Simulation summary

Compound & System & Theory & Remark & Log10 of the rate of crossing the barrier in s⁻¹ (from the gas at 1 Torr, per free site, 400 °C) & Log10 of the rate of crossing the barrier in s⁻¹ (from the gas at 1 Torr, per free site, 600 °C) & Log10 of the rate of crossing the barrier in s⁻¹ (from the gas at 1 Torr, per free site, 800 °C) & Log10 of the rate of crossing the barrier in s⁻¹ (from the gas at 1 Torr, per free site, 1000 °C) \\
\hline
stepped Si(001)-(2×1) with rebonded SB steps, H-terminated except at the reaction site & reaction SiF4(g) → SiF3* + F* (dissociative adsorption) at two neighbouring rebonded atoms at a step's foot (bare Si and bare Si), 4.73 nm² simulation cell & transition-state theory on rev-vdW-DF2//r²SCAN+rVV10 & r2SCAN+rVV10 missed its lab check on barriers & 2.2 & 2.3 & 2.4 & 2.5 \\